| Compound | Symmetry | System | Theory | Remark | Result |
|---|---|---|---|---|---|
| SrFe2ZrO6 | Imm2, orthorhombic | ε_biax = -0.5% in the (001) plane | PBEsol | - | volume 10.7 Å³ per atom |
| TiHfCN | R3m, rhombohedral | - | AM05 | - | density of states within about 0.2 eV of the Fermi level 0.297 states/eV per atom; mean Fermi velocity 6.679 10⁵ m/s |
| SiGe | R-3m, rhombohedral | ε_biax = +1.5% in the (0001) plane | PBE | doubtful: the gap is so narrow that the bands may be inverted | electron effective mass 0.05 electron masses |
| Bi2Sb2Se3TeS2 | - | two-dimensional structure | PBEsol | doubtful | electron affinity 5.15 eV |